r²SCAN+rVV10 predicts that LaCd2ZnP3 (Cmcm) has a density of 5.42 g/cm^3, an energy relative to the most stable decomposition products of -1 meV atom⁻¹ and an E_coh of 3.44 eV atom⁻¹.
r²SCAN gives Sc6O5N (P-3m1) a density of 4.56 g/cm^3, an energy relative to the most stable decomposition products of 65 meV atom⁻¹, an E_coh of 6.60 eV atom⁻¹ and a DOS(E_F) of 0.36 per eV per atom.
r²SCAN predicts that Sc2LiF7 (I-4m2) has a density of 2.67 g/cm^3, an energy relative to the most stable decomposition products of 38 meV atom⁻¹ and an E_coh of 5.58 eV atom⁻¹.
r²SCAN gives CoSb2-type iridium pernitride a density of 13.31 g/cm^3, an energy relative to the most stable decomposition products of 323 meV atom⁻¹ and an E_coh of 5.26 eV atom⁻¹.